The reaction MoCl5 → MoCl4* + Cl* at a full inhibitor layer of pyridine (bound by pyridine → C5H4N* + ½ H2; 4.7 per nm²) on clean Cu(111) (1.48 nm² cell, gas at 10 Pa) was studied in transition-state theory on r2SCAN+rVV10 (remark: not checked against measurements; a product has no bond to the surface, and might desorb; each molecule is taken to wait as the bound ion; from a constrained structure, not a true saddle; the inhibitors move aside, over an unknown barrier; the top may be a constrained point on the way into the layer; with estimated vibrations), where its base-10 logarithm of the reverse rate coefficient in s⁻¹ at 400 °C equals 9.1.
The [1-11]-oriented step edge on the (110) face of cubic ruthenium aluminide [Pm-3m] (unreconstructed, one layer high) was studied in LDA on rescaled PBEsol geometries (remark: the same calculation in r2SCAN+rVV10 missed its lab check), where its step formation energy β per unit length extrapolated to infinite terrace width from 6.1–13.4 Å wide terraces equals 162.2 meV/Å.
the gas-phase reaction ZrCp2(NMe2)2 → ZrCp2H(NMe2) + MeN=CH2 was studied in PBE0-D3(BJ) (remark: not checked against measurements), where its ΔH_298K for the reaction equals 158.5 kJ/mol and its entropy of reaction at 298 K and 1 bar equals 184 J/(mol K).
Within LAK on r2SCAN geometries, a Ga atom (bonded to 4 O; 2.36 Å from the defect) at interstitial H (charge +1; as a hydroxyl; nearest metals Zn at 2.3 Å, Ga at 2.4 Å, Zn at 2.6 Å, Zn at 2.8 Å and Ga at 3.1 Å) in gallium zinc oxide (amorphous, 2 Ga per 1 Zn) (remark: such values missed their lab check; a learned potential made the glass) is found to have a ⁷¹Ga C_Q of 17.0 MHz.